Calculated properties

delta′-niobium mononitride [No. 194], Cd_Nb defect, 1/18 substitution / DFT (PBEsol) / density of electronic states g(E) within roughly 0.4 eV on either side of the Fermi level: 0.279 states/eV per atom
FePt₂Ti [No. 139], (100) surface, 7.7 Å thin film / PET-OMat-S (machine-learned potential) / surface formation energy: 2.2 J/m^2
Cd₄Hg₂SSeTe₄ [No. 21] / HSE06 hybrid DFT / calculated band-gap energy: 0.8 eV
Al₆PtRh₅ [No. 65] / HSE12s / density of electronic states g(E) within roughly 0.4 eV on either side of the Fermi level: 0.230 states/eV per atom
As₂S₅ (arsenic(V) sulfide) [No. 15], Se_S defect (site 2 of 3), x_Se = 5% / DD-r²SCANH / calculated largest gap near EF: 2.321 eV / calculated ε(lowest unoccupied) − ε(highest occupied): 2.321 eV; vs expt.: undoped As2S5 (amorphous): optical gap = 2.2 eV (optical absorption edge)
CuRh₃Sc₄ [No. 123] / DFT (PBEsol) (remark: without LO-TO splitting) / ω_max(Γ): 314 cm⁻¹
KTe₂Tl [No. 140], Pb_Tl defect, 1/8 substitution / r2SCAN meta-GGA (remark: doubtful) / net spin magnetisation per cell: 0.500 μ_B / largest atomic spin magnetic moment: 0.065 μ_B
S₆Sb₃Sc [No. 11], La_Sc defect, 1/4 substitution / r²SCAN+D3(BJ) / lattice parameter along the a axis: 11.09 Å / lattice parameter b: 3.780 Å / c-axis lattice parameter: 11.51 Å / mean dopant–neighbour distance over the 8 closest atoms: 2.926 Å / relative change in volume per atom: 2.647 %
CuRu₃Ta₂Ti₂ [No. 160], (112̄0) surface, 4.4 Å thin film / r2SCAN meta-GGA / WF: 4.3 eV
Bi4SeS2 [R-3m], neutral S-on-Se antisite, 28-atom cell / r²SCAN+D4 / density of electronic states g(E) within roughly 0.4 eV on either side of the Fermi level: 0.176 states/eV per atom
MoSe₄Ti, As_Se defect (next to 1 Mo and 2 Ti) in a sheet, x_As = 6.25% / HSEsol / density of electronic states g(E) within roughly 0.4 eV on either side of the Fermi level: 0.204 states/eV per atom
YPdSn [P31m], neutral Sn-on-Pd antisite (next to 3 Sn and 6 Y), 27-atom cell, from the pure elements / DFT (PBEsol) / E_f: 1.6 eV